Computed values

| compound | case | theory | remark | result |
|---|---|---|---|---|
| melt-quenched amorphous InGaZnO₄ (quench rate 3 K/ps) | O atom (neighbours Zn at 1.99 Å (which has 4 O), In at 2.04 Å (4 O), In at 2.10 Å (5 O); 2.31 Å from the defect) at an O vacancy (charge +2; the missing O was bonded to 2 In, 1 Ga and 1 Zn; nearest metals In at 2.3 Å, Zn at 2.4 Å, In at 2.4 Å, Ga at 2.7 Å and Zn at 3.2 Å), broadened by 1 eV, energy scale aligned to the experimental peak of ZnO | r2SCAN with half a core hole | not checked against measurements; a learned potential made the glass | peak cross-section of the O K-edge absorption (1st of 4 peaks) 0.97 Mb; peak cross-section of the O K-edge absorption (2nd of 4 peaks) 0.95 Mb; peak cross-section of the O K-edge absorption (3rd of 4 peaks) 0.84 Mb; peak cross-section of the O K-edge absorption (4th of 4 peaks) 0.46 Mb |
| amorphous InGaO_x (In/Ga = 2/1) | O atom (neighbours Ga at 1.89 Å (which has 4 O), In at 2.11 Å (5 O), In at 2.21 Å (6 O), In at 2.41 Å (6 O)), sample 3, generated by quenching, no defect introduced, smeared by 1 eV, energy axis anchored to the peak position measured for ZnO | r2SCAN with a full core hole | not checked against measurements; a learned potential made the glass | peak cross-section of the O K-edge absorption (1st of 3 peaks) 1.12 Mb; peak cross-section of the O K-edge absorption (2nd of 3 peaks) 0.48 Mb; peak cross-section of the O K-edge absorption (3rd of 3 peaks) 0.97 Mb |